formula; symmetry; case; theory; remark; result; experimental value
CrBa3N3; P6_3/m; u: 7.0, double counting: following, bands: pbesol, kelvin: 600; PBEsol+DMFT at 600 K with U = 7 eV; -; percentage of magnetic-ion-derived states at the poorer edge of the DMFT gap E_g, reported as 0 if E_g is zero or set by a wide band 0.00 %; -
AgBaSeF; P4/nmm; -; AFQMC on cohesion (with the RPA's size correction); -; "E_coh (AFQMC) 4.308 eV/atom; relative correlation contribution to the cohesive energy 34 %"; -
SiP; R3m; -; r2SCAN; -; K_0 32 GPa; -
Ga2Hg3Se6; R3; -; r2SCAN+rVV10; -; heat of formation -0.42 eV/atom; -
MgLi2H4; Pbam; -; r2SCAN+rVV10; the crystal is unstable; energy cost of H2 loss 0.68 eV per molecule; -
Li3Fe3OF7; Cc; -; HSE06; -; computed E_g 3.82 eV; -
MgSc3C4; Immm; -; r2SCAN; -; mean atomic volume 12.1 A^3/atom; -
NaCl (0001); P6_3/mmc; -; r2SCAN; -; IP 7.12 eV; NaCl (Fm-3m): ionisation energy = 8.54 eV (photoelectric threshold)
orthorhombic Fe3B; Pnma; -; r2SCAN; -; "largest atomic magnetic moment 2.67 μ_B; magnetization 2.10 T; absolute value of the spin polarization at E_F 22 %; energy of the lowest non-ferromagnetic order relative to the ferromagnetic state 220 meV per magnetic atom"; Fe3B (tetragonal, I-4): saturation magnetisation = 1.62 T (298 K)
GaCo6Sc12; Im-3; -; r2SCAN; -; "largest atomic magnetic moment 0.81 μ_B; magnetization 0.03 T; absolute value of the spin polarization at E_F 36 %; energy of the lowest non-ferromagnetic order relative to the ferromagnetic state 13 meV per magnetic atom"; -
Ru2Ba5O10 (0001); P6_3/mmc; -; r2SCAN; -; E_surf 0.77 J m⁻²; -
Y4Ni3Al; Pmm2; -; the RPA on formation and cohesion (on r2SCAN's orbitals); -; "energy of formation from the elements within the RPA -0.42 eV/atom; RPA atomization energy per atom 4.55 eV/atom"; -